Task: estimate the DD-PBE0 on HSE06 geometries result for the Ga vacancy (VGa) in monoclinic Ga2O3 (charge -2, spin 1/2, on the Ga site with 4 O at a mean 1.84 Å, about Cs symmetry, nucleus: Ga with 4 O at 1.83 to 1.87 Å, 4.29 Å from the atom with the most spin) (remark: the state is in doubt; the isotropic part lacks core polarization).
Answer: ⁶⁹Ga isotropic hyperfine coupling -3.93 MHz and ⁶⁹Ga anisotropic hyperfine parameter b (A∥ = a + 2b) 0.37 MHz

Task: estimate the r2SCAN+rVV10 result for an adsorbed Cl adatom on a free-standing pentagonal PdS2 sheet one layer thick (remark: such values missed their lab check).
Answer: transition level ε(+1/0) measured from the VBM -0.24 eV, transition level ε(+1/0) measured down from the CBM 1.68 eV, defect level ε(+1/0) with respect to the vacuum level -6.00 eV, transition level ε(0/-1) measured from the VBM 1.29 eV, transition level ε(0/-1) measured down from the CBM 0.15 eV and defect level ε(0/-1) with respect to the vacuum level -4.47 eV

Task: estimate the scalar-relativistic MP2 result for the Ar + Kr system (two neutral atoms in free space) (lowest electronic state found, head-on collision, by centre-of-mass energy) (remark: the same calculation in r2SCAN missed its lab check on noble gases' repulsion below 80 eV).
Answer: classical turning point at 1 eV 2.539 Å, classical turning point at 3 eV 2.224 Å, classical turning point at 10 eV 1.847 Å, classical turning point at 30 eV 1.469 Å, classical turning point at 100 eV 1.084 Å and classical turning point at 300 eV 0.796 Å

Q: What does rev-vdW-DF2//r2SCAN+rVV10 give for the reaction O(surface) + 2 HBr(g) → 2 Br(surface) + H2O(g) on initially clean m-HfO2(-111) after O → 2 Br exchange at 1.5 O sites per nm² (1.31 nm² cell) (remark: not checked against measurements)?
A: The mean differential reaction energy over the range from zero to this coverage is -2.00 eV and the mean differential reaction energy over the coverage step from 0.8 per nm² to this coverage is -1.90 eV.

Q: What does r2SCAN+rVV10 give for the etch step (*N)2(*NH)Zr(NH2) + HCl(g) → (*N)2(*NH)ZrCl + NH3(g) (HCl replacing NH2; Zr in place of the reacting Si atom; the site also has a dative bond to *NH) on β-Si3N4(0001) with 6.0 NH2 and 6.0 NH per nm² (1.50 nm² cell) (remark: the saddle covers only a later part of the step; the saddle may be that of another motion; so low a frequency is only rough)?
A: The lower limit on the imaginary-mode frequency νi at the saddle point is 113 cm-1.

Task: estimate the PBEsol result for cation-deficient wurtzite Al0.75Sc0.25N with 2.08% of cation sites vacant to compensate Zr on 6.25% of cation sites ((0001) film at -1% biaxial strain, one quasi-random Al32Sc12Zr3N48 cell) (remark: not checked against measurements).
Answer: open-circuit LA velocity along c, vL^D 8.53 km s⁻¹

Q: What does r2SCAN ΔSCF give for an In atom (neighbours O at 2.15, 2.18, 2.18, 2.18 and 2.31 Å; H at 1.89 Å; nearest metal Ga at 3.02 Å; 1.89 Å from the defect) at interstitial H (charge -1; as H on metal; nearest metals In at 1.9 Å, In at 1.9 Å, Zn at 3.0 Å, Ga at 3.3 Å and In at 3.4 Å) in amorphous indium gallium zinc oxide with an atomic ratio of In:Ga:Zn = 2:2:1 (remark: not checked against measurements; a learned potential made the glass; usually not the lowest form at this charge; without the cell's charged background, about 0.2 eV higher per unit of positive charge)?
A: The ΔEB(In 3d) with respect to the pristine-film In average is -0.06 eV.

Task: estimate the PBE0-D3(BJ)//ωB97X-D3(BJ) result for the SiFBrI + H⁺ + 2e⁻ channel in the electron ionization of gas-phase SiHFBrI (remark: not checked against measurements).
Answer: thermochemical onset at 0 K 17.23 eV

Q: What does r2SCAN give for Zn17Lu2 [#166] (r2SCAN structure)?
A: The ρ₀λ product along a (constant mean free path approximation) is 19.4 ×10⁻¹⁶ Ω m², the resistivity–mean free path product for transport along c, constant-λ approximation is 18.3 ×10⁻¹⁶ Ω m² and the constant-mean-free-path ρλ (harmonic mean over the three principal axes) is 19.0 ×10⁻¹⁶ Ω m².

Q: What does LC-ωPBE-D3(BJ)/SMD//B3LYP-D4 give for the aqueous cleavage of the Si-Si bond of SiF-Si at a corner of a ten-atom cage cut from silicon and capped with H, as on a (111) face (a cluster model of silicon) by HF (3 further explicit waters, etchant at 1 mol/L, associative path) (remark: this method missed its lab check; a lower path may exist)?
A: The ΔG‡ at 25 °C (maximum rise in G from the reactants or any prior minimum) is 124.0 kJ/mol and the log10(k_Eyring/s⁻¹) per bond at 25 °C with 1 mol/L etchant is -8.9.

Task: estimate the harmonic transition-state theory on r2SCAN+rVV10//rev-vdW-DF2 result for the reaction MoCp(CO)2(NO)* + H* → Mo(CO)2(NO)* + CpH* on Mo(110) precovered with 11.4 H per nm² (1.75 nm² cell) (remark: the same calculation in rev-vdW-DF2 missed its lab check on clean surfaces' barriers; an adsorbed state may be short-lived; only an estimate, as no saddle converged; may be too fast, as any rise to the separated fragments isn't counted).
Answer: lg(kf/s⁻¹) at 200 °C, site-normalised, unit coverages -45.3, lg(kf/s⁻¹) at 300 °C, site-normalised, unit coverages -34.7 and lg(kf/s⁻¹) at 400 °C, site-normalised, unit coverages -27.2

Q: What does r2SCAN give for ZrO2 in the tetragonal P42/nmc phase with 12.5% aluminum and 6.25% molybdenum substitution on the cation sublattice (stress-free, one quasi-random Zr26Al4Mo2O64 cell) (remark: not checked against measurements; the tetragonal cell is distorted, and is tetragonal only on average)?
A: The tr(ε∞)/3 is 4.97.

Task: estimate the binary-encounter-Bethe (BEB) theory on Hartree-Fock orbitals with an ωB97M-V threshold result for gaseous Mo(CO)2(PH3) (name: dicarbonyl(phosphine)molybdenum) (remark: not checked against measurements; Hartree-Fock's electronic state may differ from DFT's).
Answer: total electron impact ionisation cross-section at 8 eV 0.358 Å², total electron impact ionisation cross-section at 10 eV 1.62 Å², total electron impact ionisation cross-section at 12 eV 2.77 Å², total electron impact ionisation cross-section at 15 eV 4.43 Å², total electron impact ionisation cross-section at 20 eV 7.82 Å² and total electron impact ionisation cross-section at 30 eV 12.6 Å²

Q: What does r2SCAN on r2SCAN+rVV10 geometries give for a surface O atom (bonded to 2 Al, and to Al of the adsorbate; level with the adsorbate-free surface's top heavy atom) beside the adsorbed product of the step O-H* + AlMe2Cl → O-AlMeCl* + CH4 on hydroxylated α-Al2O3(0001) termination with 15.3 μ-OH/nm² (coverage 0.73 per nm²) (remark: the product may have lower forms)?
A: The ground-state q_Bader(O) is -1.65 e and the Bader charge on core-ionised O, counting the hole's positive charge is -0.93 e.

Task: estimate the rev-vdW-DF2 result for a 3-layer stack of WSi2N4 in AbBcBbA BcCaCcB CaAbAaC stacking (sites lettered from the bottom, anions in capitals) (remark: not checked against measurements).
Answer: VBM energy with the top-side vacuum level set to zero -5.065 eV and conduction band edge with respect to the vacuum level above the slab -3.276 eV

Task: estimate the r2SCAN ΔSCF result for an N atom (bonded to 6 Ti at 2.08 to 2.15 Å; 3.0 Å from the defect's centre; 1.1 Å into the electrode from the electrode's outer plane that the polarization points away from) at an O vacancy (1.3 Å outside the electrode's outer plane that the polarization points away from) in a stack of TiN(111)/orthorhombic Hf0.5Zr0.5O2/TiN(111) stack with 5.6 additional O atoms per nm² (remark: atoms' shifts narrowly missed their lab check; one small model of the interface; the oxide has a head-to-head domain wall).
Answer: N 1s core-level shift relative to the same atom in the defect-free structure -0.09 eV